DFT results

r2SCAN+rVV10 run on initially adsorbate-free β-Ga2O3(010) surface in a rearranged configuration, at an adsorbed HF loading of 7.3/nm², surface area of 1.37 nm² per cell (remark: a rebuilt layer, which a real surface needn't reach; from a provisional projection) finished: mean ICOHP of the intact O–Ga back bonds before modification, for surface O bonded to 1 H of the added atoms = -5.47 eV, final-state average ICOHP of the unbroken back bonds to Ga of surface O atoms having 1 added H neighbours = -4.91 eV